Simulation summary

KMgSbTe3 [P21/m] by DFT-HSE06 => calculated minimum direct band gap 1.78 eV, calculated energy gap including spin-orbit interaction 1.34 eV, calculated direct band gap with SOC 1.54 eV
Cs2Li2P2S6 [C2/m] by r2SCAN+rVV10 => calculated minimum direct band gap 3.11 eV
C10H9F2N3O [P-1] by r2SCAN+rVV10 => calculated minimum direct band gap 3.78 eV
PdO2 [R-3m] by DFT-HSE06 => calculated minimum direct band gap 3.14 eV, calculated energy gap including spin-orbit interaction 2.74 eV
Sr₂MnSn₂O₈ [C2/m] by DFT-HSE06 => calculated minimum direct band gap 4.24 eV, calculated energy gap including spin-orbit interaction 4.16 eV
AgBF4 [Pnma] by GW (G0W0@r2SCAN) => calculated minimum direct band gap 7.53 eV, QP renormalization factor Z_VBM 0.83, Z_CBM 0.88, calculated energy gap including spin-orbit interaction 7.41 eV, calculated direct band gap with SOC 7.41 eV
CaBi2S2F4 [I4/mmm] by DFT-HSE06 => calculated minimum direct band gap 2.95 eV, calculated energy gap including spin-orbit interaction 1.95 eV, calculated direct band gap with SOC 1.99 eV
BaAgAsS3 [C2/m] by DFT-HSE06 => calculated minimum direct band gap 2.07 eV, calculated energy gap including spin-orbit interaction 1.99 eV
Y₂GeI₂ [R3̄m] by DFT-HSE06 => calculated minimum direct band gap 1.02 eV, calculated energy gap including spin-orbit interaction 0.45 eV, calculated direct band gap with SOC 1.01 eV
ZrH₂Te [R3m] by DFT-HSE06 => calculated minimum direct band gap 1.13 eV, calculated energy gap including spin-orbit interaction 0.55 eV, calculated direct band gap with SOC 1.06 eV
AgBi₂TaO₆ [P2₁/c] by DFT-HSE06 => calculated minimum direct band gap 3.72 eV, calculated energy gap including spin-orbit interaction 3.03 eV, calculated direct band gap with SOC 3.54 eV
RbK₃Th₂Te₆ [C2/m] by r2SCAN+rVV10 => calculated minimum direct band gap 1.52 eV, calculated energy gap including spin-orbit interaction 1.35 eV